Calculated properties

Al₂CuAg (R3m, no. 160) by SevenNet-0 (machine-learned potential) (remark: without LO-TO splitting) => top optical phonon 384 cm⁻¹
Ru₂NbTa (P4/mmm, no. 123) by PET-OMat-S (machine-learned potential) (remark: without LO-TO splitting) => top optical phonon 195 cm⁻¹
Mo2Re (Fmmm) by vdW-DF-cx (remark: without LO-TO splitting) => top optical phonon 244 cm⁻¹
Sn₃SSe₅ (R3, no. 146) by PET-OMat-S+D3(BJ) (machine-learned potential) (remark: without LO-TO splitting) => top optical phonon 279 cm⁻¹
HfTiSi4 (P2/c) by PBEsol (remark: without LO-TO splitting) => top optical phonon 408 cm⁻¹
Te₂As₂S (C2/m, no. 12) by PET-OMat-S+D3(BJ) (machine-learned potential) (remark: doubtful: it relaxed to a cell whose proportions differ from the given one's by over 8%; without LO-TO splitting) => top optical phonon 254 cm⁻¹
Hf3ZrCN3 (R3m) by PET-OMAD-S (machine-learned potential) (remark: without LO-TO splitting) => top optical phonon 631 cm⁻¹
Sn₂GeSeTe₂ (P3m1, no. 156) by PBEsol (remark: without LO-TO splitting) => top optical phonon 158 cm⁻¹
PtCrTe₄ (P3̄m1, no. 164) by PET-OMat-S (machine-learned potential) (remark: without LO-TO splitting) => top optical phonon 204 cm⁻¹
TiNbMo2 (Imm2) by MACE-MPA-0 (machine-learned potential) (remark: without LO-TO splitting) => top optical phonon 246 cm⁻¹
VWSi4 (C2/m) by SevenNet-l3i5 (machine-learned potential) (remark: without LO-TO splitting) => top optical phonon 432 cm⁻¹
AlGa₂As₃ (Cmc2₁, no. 36) by PBEsol (remark: without LO-TO splitting) => top optical phonon 356 cm⁻¹
NaSbO2 (C2/c) by PBEsol (remark: without LO-TO splitting) => top optical phonon 580 cm⁻¹
CuAgF₄ (P2₁/c, no. 14) by PET-MAD-S 1.6 (machine-learned potential) (remark: without LO-TO splitting) => top optical phonon 603 cm⁻¹
NaYAgIn (P4mm) by PBE (remark: without LO-TO splitting) => top optical phonon 164 cm⁻¹
TaVN2 (P-6m2) by PET-MAD-S 1.6 (machine-learned potential) (remark: without LO-TO splitting) => top optical phonon 697 cm⁻¹
MoW₂N₃ (P6̄2m, no. 189) by PET-MAD-S 1.6 (machine-learned potential) (remark: without LO-TO splitting) => top optical phonon 571 cm⁻¹
AlPtLa₂Si₂ (Imm2, no. 44) by MACE-MPA-0 (machine-learned potential) (remark: without LO-TO splitting) => top optical phonon 364 cm⁻¹
NiPd (Pmmn, no. 59) by EAM (force field) (remark: without LO-TO splitting) => top optical phonon 254 cm⁻¹
Sn₈AuPd (C222, no. 21) by MACE-MPA-0 (machine-learned potential) (remark: without LO-TO splitting) => top optical phonon 138 cm⁻¹
Ga₅P₄Sb (I4̄m2, no. 119) by PBEsol (remark: without LO-TO splitting) => top optical phonon 366 cm⁻¹
ZrTa4C5 (C2/m) by PBEsol (remark: without LO-TO splitting) => top optical phonon 652 cm⁻¹
MoWS₂Te₂ (Cm, no. 8) by rVV10 (remark: without LO-TO splitting) => top optical phonon 375 cm⁻¹
AlInCdO₄ (R3m, no. 160) by PBE (remark: without LO-TO splitting) => top optical phonon 649 cm⁻¹